Calculated properties

bilayer WSSe with the S–S interface (Se–W–S/S–W–Se) and AbA BcB stacking, under 8 GPa of vertical compressive stress, atomic planes lettered upward, capitals mark anions | r2SCAN+rVV10 (remark: not checked against measurements) | transferred electron density Δn (bottom layer → top layer): 6.27 ×10¹² cm⁻²